Within r2SCAN meta-GGA, C4CaCo4Y3 in #111 is found to have a calculated density of 5.30 g cm⁻³, a formation energy with respect to competing phases of 57 meV atom⁻¹, a cohesive energy of the solid of 5.58 eV atom⁻¹ and a N(EF) of 0.31 per eV per atom.
CuCoIn2Se5 in P1 was studied in r²SCAN+rVV10, where its calculated density equals 5.97 g cm⁻³, its formation energy with respect to competing phases equals 38 meV atom⁻¹, its cohesive energy of the solid equals 3.59 eV atom⁻¹ and its N(EF) equals 0.13 per eV per atom.
Within r2SCAN meta-GGA, FeAuSi2 in P4/mmm is found to have a calculated density of 9.55 g cm⁻³, a formation energy with respect to competing phases of 446 meV atom⁻¹, a cohesive energy of the solid of 4.12 eV atom⁻¹ and a N(EF) of 0.32 per eV per atom.
Within r²SCAN+rVV10, CuIn3Pt4 in #55 (non-spin-polarized) is found to have a calculated density of 14.89 g cm⁻³, a cohesive energy of the solid of 4.99 eV atom⁻¹ and a N(EF) of 0.369 per eV per atom.